Computed values

rhombohedral Al₆PtY₂Ge₄ (No. 166)
functional: DFT-r2SCAN
optical dielectric constant (real part, 633 nm): 13
imaginary relative permittivity (2nk) at 633 nm: 24

monoclinic W₂As₃ (No. 12)
functional: DFT-r2SCAN
interband ε2 averaged over 800–2500 nm: 26